Computed values

Formula  System  Theory  Remark  Result
Cl on O's site in a stack of amorphous Al2O3 between Mo(110) electrodes with 6.2 more O per nm²  8.7 Å from the electrode's outer plane at interface 1, in the amorphous Al2O3, at a site bonded to 3 Al, 8.9×10¹³ per cm²  DFT-HSE06  one site in one model  charge state at the electrode Fermi level 1 e; Bader electron transfer from the defect to the electrode 0.48; shortest interatomic distance from the Cl atom to a bonded neighbor, Al 2.17 Å; atoms-in-molecules (AIM) net charge on the chlorine atom -0.85 e
Al on Hf's site in a stack of amorphous HfO₂ between Ti₃AlC(001) electrodes  9.1 Å from the electrode's outer plane at interface 2, in the amorphous HfO2, at a site bonded to 7 O, 7.2×10¹³ per cm²  DFT-r2SCAN  one site in one model; the oxide holds a little charge at the Fermi level  charge state at the electrode Fermi level -1 e
O vacancy (V_O) in an MIM stack of amorphous SiO₂ with TaN(001) electrodes, 4.0 more O atoms/nm²  9.9 Å from the electrode's outer plane at interface 2, in the amorphous SiO2, at a site bonded to 2 Si, 8.0×10¹³ per cm²  DFT-r2SCAN  one site in one model  charge state at the electrode Fermi level 0.00 e; Bader electron transfer from the defect to the electrode 0.03; shortest distance across the vacancy, Si-Si 2.44 Å
N on O's site in a stack of monoclinic ZrO2(010) between TiN(001) electrodes with 5.5 more O per nm²  10.0 Å from the electrode's outer plane at interface 1, in the monoclinic ZrO2, at a site bonded to 3 Zr, 9.2×10¹³ per cm²  DFT-HSE06  one site in one model  charge state at the electrode Fermi level -1 e; Bader electron transfer from the defect to the electrode -0.37; shortest interatomic distance from the N atom to a bonded neighbor, Zr 1.98 Å; atoms-in-molecules (AIM) net charge on the nitrogen atom -1.64 e
an O vacancy in a stack of amorphous HfO2 between TaN(001) electrodes  7.7 Å from the electrode's outer plane at interface 1, in the amorphous HfO2, at a site bonded to 4 Hf, 8.0×10¹³ per cm²  LAK  one site in one model; only metastable here  charge state at the electrode Fermi level 0.00 e; Bader electron transfer from the defect to the electrode 0.00
H interstitial in a stack of monoclinic HfO₂(010) between two TiN(001) electrodes  10.4 Å from the electrode's outer plane at interface 2, in the monoclinic HfO2, 9.4×10¹³ per cm²  DFT-HSE06  one site in one model  charge state at the electrode Fermi level -1 e; Bader electron transfer from the defect to the electrode -0.48; shortest interatomic distance from the H atom to a bonded neighbor, Hf 1.99 Å; atoms-in-molecules (AIM) net charge on the hydrogen atom -0.53 e
interstitial O in a stack of amorphous HfO2 and amorphous SiO2 between TiN(001) electrodes with 1.7 more O per nm²  10.5 Å from the electrode's outer plane at interface 1 (with the amorphous HfO2) and 1.7 Å from the boundary between the oxides, in the amorphous HfO2, 8.6×10¹³ per cm²  DFT-r2SCAN  one site in one model; the defect moves or rebonds away from this site; the charge is unsure  charge state at the electrode Fermi level -2 e
interstitial O in a stack of monoclinic HfO2(001) between TaC(001) electrodes  7.9 Å from the electrode's outer plane at interface 1, in the monoclinic HfO2, 7.5×10¹³ per cm²  DFT-r2SCAN  one site in one model; the defect moves or rebonds away from this site  charge state at the electrode Fermi level -2 e; Bader electron transfer from the defect to the electrode -0.80; atoms-in-molecules (AIM) net charge on the oxygen atom -1.33 e; shortest interatomic distance from the O atom to a bonded neighbor, Hf 2.03 Å